Calculated properties

Na2Au(101) slab (space group I4/mcm), 8.8-Å-thick slab / PBEsol / mean nearest-neighbor separation 2.889 Å / film thickness measured between the outermost atomic centers 7.562 Å / minimum interatomic distance 2.751 Å
HgMg3Zn2S4Se2 (space group Cm) / r2SCAN / conduction-band effective mass 0.21 m₀
In3GaScAlN6 (space group Cm) / PBEsol / mixing enthalpy with respect to Cm In3GaAl2N6 and Cm In3GaSc2N6 13.46 meV/atom
BiPO4 (space group Cmcm), (001) surface, 3.6 Å film / PBEsol / electron affinity 3.96 eV